Calculated properties

Task: estimate the DFT-HSE06 result for a neutral missing Ti atom in tetragonal TiPd$_3$ (I4/mmm) (32-atom cell, Pd-rich) (remark: doubtful: it includes the strain energy of another functional's geometry).
Answer: formation energy E$_f$ 1.17 eV

Q: What does MACE-MPA-0 (machine-learned potential) give for a neutral missing Pd atom (site 3 of 5) in tetragonal CoPd$_{12}$In$_3$ (P4/mmm) (32-atom cell, from the pure elements)?
A: The formation energy E$_f$ is 1.06 eV.

Task: estimate the r²SCAN+rVV10 result for a neutral missing Cd atom in tetragonal RaCdSbF (P4/nmm) (32-atom cell, from the pure elements) (remark: doubtful).
Answer: formation energy E$_f$ 1.35 eV

Task: estimate the DFT-r2SCAN result for a neutral missing Ni atom in rhombohedral Ba$_2$PtNi (R3m) (28-atom cell, from the pure elements).
Answer: formation energy E$_f$ 0.13 eV

Q: What does DFT-PBEsol give for a neutral missing Y atom (6-fold site) in orthorhombic Y$_2$SSe$_2$ (Cmcm) (30-atom cell, from the pure elements) (remark: doubtful: the cell, or its vacuum, may be too small for this result)?
A: The formation energy E$_f$ is 6.73 eV.

Q: What does TM give for a neutral H interstitial in La2Pt4AuSn3 (P-4m2) (30-atom cell, from the pure elements) (remark: doubtful: it includes the strain energy of another functional's geometry)?
A: The formation energy E$_f$ is 0.01 eV.

Task: estimate the DFT-r2SCAN result for neutral antisite Zn on the Ir sublattice in monoclinic IrAg$_2$Zn$_5$ (C2/m) (32-atom cell, from the pure elements) (remark: doubtful).
Answer: formation energy E$_f$ 1.12 eV

Task: estimate the r²SCAN+D3(BJ) result for a neutral missing N atom (next to 1 Nb and 5 Zr) in tetragonal Zr$_5$NbCN$_5$ (P4/mmm) (48-atom cell, from the pure elements).
Answer: formation energy E$_f$ 3.53 eV

Task: estimate the OFR2 result for a neutral B interstitial in Pd4Ga3Ge (R3) (32-atom cell, from the pure elements) (remark: doubtful: it includes the strain energy of another functional's geometry).
Answer: formation energy E$_f$ 2.70 eV

Q: What does PET-OMat-S (machine-learned potential) give for neutral H in an interstitial position in orthorhombic Hf$_2$ZrRhAu$_2$Al$_3$ (Amm2) (36-atom cell, from the pure elements)?
A: The formation energy E$_f$ is 0.13 eV.

Q: What does r²SCAN+rVV10 give for neutral antisite Ni on the Mn sublattice (next to 6 Fe, 3 Mn, 1 Ni and 2 Pt) in monoclinic Mn$_2$Fe$_3$PtNi$_2$ (Pm) (32-atom cell, from the pure elements) (remark: doubtful: it includes the strain energy of another functional's geometry)?
A: The formation energy E$_f$ is -0.09 eV.

Q: What does r²SCAN+D3(BJ)-ATM give for neutral antisite Zn on the Mg sublattice (site 1 of 2) in trigonal Mg$_2$Zn$_4$SeTe$_5$ (P3m1) (36-atom cell, from the pure elements)?
A: The formation energy E$_f$ is 0.93 eV.

Q: What does DFT-PBEsol give for a neutral Hf-on-Mo antisite in Hf2MoPd (Fm-3m) (32-atom cell, from the pure elements)?
A: The formation energy E$_f$ is 1.36 eV.

Q: What does DFT-r2SCAN give for a neutral Se vacancy (site 1 of 3) in Cd2SSe (Pmm2) (32-atom cell, from the pure elements)?
A: The formation energy E$_f$ is 2.93 eV.

Q: What does DFT-HSE06 give for the neutral Y self-interstitial in tetragonal MgY$_2$Cu$_2$ (P4/mbm) (30-atom cell, from the pure elements) (remark: doubtful: it includes the strain energy of another functional's geometry)?
A: The formation energy E$_f$ is 1.66 eV.

Task: estimate the DFT-PBEsol result for neutral antisite Ti on the Te sublattice in rhombohedral Na$_2$TiTeO$_6$ (R$\bar{3}$) (40-atom cell, from the pure elements) (remark: doubtful).
Answer: formation energy E$_f$ -3.12 eV

Task: estimate the rev-vdW-DF2 result for neutral antisite Zn on the Rh sublattice in tetragonal Sc$_2$Rh$_4$ZnGa (P4/mmm) (32-atom cell, from the pure elements) (remark: doubtful: it includes the strain energy of another functional's geometry).
Answer: formation energy E$_f$ 1.26 eV

Q: What does r²SCAN+D3(BJ) give for a neutral missing Ga atom (site 6 of 8) in a sheet of Ga$_4$Te$_2$SeS (32-atom cell, from the pure elements) (remark: doubtful: it includes the strain energy of another functional's geometry)?
A: The formation energy E$_f$ is 2.24 eV.

Q: What does r²SCAN+SOC give for a neutral missing La atom (5-fold site) in monoclinic La$_3$NPBi (P2$_1$/m) (24-atom cell, from the pure elements) (remark: doubtful: it includes the strain energy of another functional's geometry)?
A: The formation energy E$_f$ is 4.89 eV.

Q: What does SevenNet-l3i5 (machine-learned potential) give for a neutral missing Zn atom in orthorhombic Hg$_3$ZnS$_2$Se$_2$ (Cmm2) (32-atom cell, from the pure elements)?
A: The formation energy E$_f$ is 2.31 eV.

Task: estimate the DFT-PBEsol result for a neutral Sc-on-Al antisite in Sc6Al2CN (Fm-3m) (40-atom cell, from the pure elements).
Answer: formation energy E$_f$ 3.28 eV

Task: estimate the DFT-r2SCAN result for neutral antisite Si on the Sb sublattice (site 1 of 2) in tetragonal La$_8$SiSb$_5$ (I$\bar{4}$) (28-atom cell, from the pure elements).
Answer: formation energy E$_f$ 1.36 eV

Q: What does DFT-HSE06 give for neutral antisite Al on the Mg sublattice in hexagonal Mg$_3$Y$_3$CuZnAl (P$\bar{6}$) (27-atom cell, from the pure elements) (remark: doubtful: it includes the strain energy of another functional's geometry)?
A: The formation energy E$_f$ is -0.64 eV.

Task: estimate the DFT-r2SCAN result for neutral antisite Ti on the Cu sublattice (4-fold site) in rhombohedral Ti$_3$Cu$_3$S$_8$ (R$\bar{3}$m) (28-atom cell, from the pure elements).
Answer: formation energy E$_f$ -1.86 eV